Within r2SCAN+rVV10, BaZnGa₂Al in I4̄m2 is found to have a formation energy of -0.44 eV/atom.